DFT results

Crystal & Space group & Functional & Result \\
\hline
monoclinic PdSnSe$_4$ & P2/m & PBEsol+DMFT & largest lasting magnetic moment of any d shell in the paramagnetic regime 0.011 μB; instantaneous d-shell moment (maximum over sites) 0.958 μB; QP mass enhancement 1.022 \\
monoclinic BaSr$_2$TeS$_2$ & Cc & GAM & calculated bandgap 2.1 eV \\